First-principles data

We ran PBE on ordered CuIn<sub>0.5</sub>Al<sub>0.5</sub>O<sub>2</sub> [P-3m1] and found that its enthalpy of formation is -1.48 eV per atom.
We ran LDA on GST-124 [I-4m2] and found that its enthalpy of formation is 0.03 eV per atom. Experimentally, GeSb2Te4 (layered tetradymite-like, R-3m) has a formation enthalpy of -79.14 kJ/mol (298 K, silver-saturated, extrapolated from 455-505 K, EMF of galvanic cells).
We ran PBE on PbAgCa<sub>2</sub> [Amm2] and found that its enthalpy of formation is -0.40 eV per atom.
When ordered Cd<sub>0.5</sub>Zn<sub>0.5</sub>Se<sub>0.5</sub>Te<sub>0.5</sub> [P3m1] is calculated with PBE, the enthalpy of formation is -0.49 eV per atom.